Calculated properties

| Crystal | Symmetry | Method | Formation energy from the elements [eV atom⁻¹] |
|---|---|---|---|
| Ca1 K3 O8 P2 | C2/m | r2SCAN | -2.55 |
| Li1 Np1 O6 P1 | P-1 | r²SCAN+U | -2.75 |
| Fe1 Nb1 Ru1 Sc1 | P4mm | r2SCAN | -0.27 |
| Ir1 Ni2 | C2/m | r2SCAN | 0.05 |
| Ac2 Se6 Tl2 Zr1 | C2/m | r²SCAN+rVV10 | -1.57 |
| Ba1 Ge1 Se2 | Pmc21 | r²SCAN+rVV10 | -1.32 |
| K8 Tl10 Zn1 | P4/nnc | r2SCAN | -0.20 |
| Br1 Cl5 Cu4 | Pmmn | r2SCAN | -0.65 |
| As2 P1 Sn4 | I-42m | r²SCAN+rVV10 | 0.01 |
| K1 O9 U3 | Cmmm | r²SCAN+U | -3.16 |
| La1 Pt4 Sn3 Sr2 | P-4m2 | r2SCAN | -0.91 |
| Ag2 Ca8 Pd3 | Cmmm | r2SCAN | -0.40 |
| Fe1 K3 S3 | P21/c | r²SCAN+rVV10 | -1.20 |
| Co1 Cr3 Ir4 | I4/mmm | r2SCAN | -0.20 |
| HfNiIrGa | F-43m | r2SCAN | -0.69 |
| F6 K4 Zn1 | R-3c | r2SCAN | -2.88 |